Computed values

Compound, Symmetry, Functional, max. atomic moment [Bohr magnetons], Saturation magnetization [T], abs(P(EF)) [%], Magnetic energy difference ΔE = E_other − EFM (lowest-energy other order) [meV per magnetic atom]
MnPdAl, P63/mmc, DFT-r2SCAN, 3.95, 1.05, 1, 42